Calculated properties

Formula; System; Method; Remark; Thermodynamically stable charge state across the entire band gap of Si [e]
B on Si's site near the interface of SiO2 on Si(001) (model 3); 3.5 Å into the Si from interface 1; TASK; "one site in one model; shallow levels aren't counted"; -1